DFT results

- the gas-phase dissociation Fe(acac) → Fe + acac, acac: acetylacetonato: PBE0-D3(BJ)//ωB97X-D3(BJ) (remark: not checked against measurements; a ground state's spin is unsure) bond dissociation energy at 0 K 3.53 eV